Simulation summary

Calculations on cubic SrTiO3 (Pm-3m) with Cl on 2.08% of the O sites (1.0×10²¹ cm⁻³) (periodic array of neutral dopants, at the undoped r2SCAN lattice, no spin-orbit coupling) with r2SCAN (remark: not checked against measurements; forms that distort the whole host were lower) yield a dopant scattering potential for electrons (rms matrix element times cell volume, between states 0.80 Å⁻¹ apart and 0.09 eV from the band edge) of 10 eV Å³. Calculations on an O atom (bonded to 2 In and 1 Ga; 3.94 Å from the defect) at interstitial H (charge -1; as a hydroxyl; nearest metals Ga at 2.4 Å, Ga at 2.6 Å, In at 2.7 Å, Ga at 2.9 Å and In at 2.9 Å) in amorphous In-Ga-O with In:Ga = 1:2 with r2SCAN (remark: not checked against measurements; a learned potential made the glass; metals trap two of the electrons, and in HSE06 such forms are almost never as stable as charge +1; includes a lasting rearrangement of the glass; without the cell's charged background, about 0.2 eV higher per unit of positive charge; with the core hole its sign may differ) yield an initial-state O 1s binding-energy shift (relative to its element's mean in the defect-free film) of -0.67 eV and an initial-state O 1s binding-energy shift (relative to the same atom without the defect) of -0.08 eV. With DD-PBE0 on HSE06 geometries, we obtain for Zn on La's site in hexagonal La2O3 (space group P-3m1) (charge -2, spin 1/2, about Cs symmetry, nucleus: La with 7 O at 2.38 to 2.74 Å, 5.51 Å from the atom with the most spin, mean of 2 alike) (remark: this charge is never the stable one) a net spin on the atom (in its Voronoi cell) of 0.004 electrons. Calculations on a Co atom (in C5H5Co; bonded to 5 C, and to 3 Cu of the surface) of the adsorbed product of the step Co(C5H5)(CO)* → Co(C5H5)* + CO* (earlier: CoCp(CO)2 dissociates at its bond to CO) on clean (111) surface of copper (coverage 1.14 per nm²) with RPBE ΔSCF on r2SCAN+rVV10 geometries (remark: its lab check passed, but had no case like this; may be in another magnetic state; its calibration, in a metal, may not carry over; the product may have lower forms; less sure for a transition metal in a compound) yield a core-level Co 2p3/2 binding energy (from the Fermi level, calibrated to one measured line) of 777.73 eV.